Calculated properties

compound, system, method, remark, "log₁₀ of the reaction probability per gas-surface collision at 300 °C, without blocking by the layer"
the reaction HCOOH* → HCO* + OH* on Ir(111) precovered with 2.5 Me-amd per nm², "1.61 nm² cell, Me-amd: N,N'-dimethylacetamidinate", harmonic transition-state theory on rev-vdW-DF2, this method missed its lab check on clean surfaces' barriers; any barrier to entering the layer is left out, -1.3